Simulation summary

KPtAgH6 in #149 by r2SCAN shifted to the HSE06 gap -> refractive index at long wavelengths 1.98, electronic permittivity 3.92, refractive index at 589 nm 2.06, birefringence at long wavelengths 0.233, birefringence at 589 nm 0.287, Abbe number 17
potassium lanthanum tetraphosphate in #4 by DFT-r2SCAN -> formation energy -2.67 eV/atom
hR24-tungsten triboride by DFT-r2SCAN -> electrons per atom (filled shells, W 5d) 4.7, band centre from the Fermi level (filled shells, W 5d) -4.67 eV, electrons per atom (filled shells, B 2p) 2.5, band centre from the Fermi level (filled shells, B 2p) -5.55 eV
InAsS3 in #36 by r2SCAN+rVV10 -> electron effective mass 0.42 m_e